Simulation summary

a-InGaZnO (In:Ga:Zn = 1:2:1), pristine by r²SCAN (remark: such values missed their lab check, which had only other elements; a learned potential made the glass) -> ¹¹⁵In NMR quadrupolar coupling C_Q (mean absolute value, averaged over 4 melt-quench models) 207 MHz, mean ¹¹⁵In NQCC magnitude (C_Q, lowest of 4 quenched configurations) 195 MHz, ¹¹⁵In ⟨abs(C_Q)⟩ (max over 4 quenched cells) 221 MHz, scatter (1σ) of the mean size of the quadrupole coupling C_Q of ¹¹⁵In (over 4 quenched samples) 14 MHz